DFT (r2SCAN) run on Sc3IrSi3 (C2/m) finished: bulk modulus = 128 GPa